First-principles data

C11H10N2 (space group P-1)
functional: r²SCAN+rVV10
hole effective mass mh* at 16° from the b* axis: 1.6 m_e
effective mass of holes at 8° to the a-axis: 12 m_e

Al2P2Se6 (space group #146)
functional: r²SCAN+rVV10
effective mass of holes in the a–b plane: 0.45 m_e
effective mass of holes in the c direction: 7.1 m_e

C13H11BF2N2O (space group #2)
functional: r²SCAN+rVV10
hole effective mass along a direction 5° from [1−11]: 2.5 m_e
hole effective mass along a direction 17° from [110]: 14 m_e

ZrY2Tl2Se6 (space group #12)
functional: r²SCAN+rVV10
effective mass of holes along c*: 0.22 m_e
hole effective mass along the b axis: 0.64 m_e
hole effective mass along [100]: 0.95 m_e

LiHBrCl (space group Cm)
functional: r²SCAN+rVV10
effective mass of holes at 6° to the a-axis: 0.98 m_e
hole effective mass along the b axis: 2.4 m_e
mh at 6° to the (001) plane normal: 8.2 m_e

ScHoS3 (space group #62)
functional: r²SCAN
hole effective mass along the b axis: 0.29 m_e
effective mass of holes in the c direction: 1.4 m_e
hole effective mass along [100]: 2.1 m_e

Au3CsSe2 (space group #164)
functional: r²SCAN+rVV10
effective mass of holes in the a–b plane: 0.47 m_e
effective mass of holes in the c direction: 1.1 m_e

Zn2MgBr6 (space group #15)
functional: r²SCAN+rVV10
hole effective mass mh* at 5° from the (100) normal: 0.79 m_e
hole effective mass along the b axis: 4.7 m_e
mh* (5° from c): 5.8 m_e

Ca2HfO4 (space group Pbca)
functional: r²SCAN
hole effective mass along [100]: 4.6 m_e
hole effective mass along the b axis: 8.2 m_e
effective mass of holes in the c direction: 8.3 m_e

K2Y2US6 (space group C2/m)
functional: r²SCAN+rVV10
hole effective mass along the b axis: 37 m_e

C6H4KNO3 (space group #14)
functional: r²SCAN+rVV10
hole effective mass along [100]: 9.4 m_e
hole effective mass along the b axis: 23 m_e
effective mass of holes along c*: 33 m_e

SOBr2 (space group Pca21)
functional: r²SCAN+rVV10
hole effective mass along the b axis: 5.4 m_e
effective mass of holes in the c direction: 7.8 m_e
hole effective mass along [100]: 17 m_e

ScFeO3 (space group #194)
functional: r²SCAN+U
effective mass of holes in the a–b plane: 4.0 m_e
effective mass of holes in the c direction: 1.8 m_e

weberite-type AlZnAg2F7
functional: r²SCAN
hole effective mass along the b axis: 16 m_e
hole effective mass along [100]: 23 m_e

AcP5 (space group #11)
functional: r²SCAN
effective mass of holes at 10° to the a-axis: 0.45 m_e
hole effective mass along the b axis: 0.57 m_e
mh at 10° to the (001) plane normal: 4.8 m_e

Pd2LaF11 (space group #140)
functional: r²SCAN
effective mass of holes in the a–b plane: 3.0 m_e
effective mass of holes in the c direction: 34 m_e